Task: estimate the rev-vdW-DF2 result for orthorhombic CuPSe in No. 62.
Answer: density of states within about 0.4 eV of the Fermi energy 0.201 states/eV per atom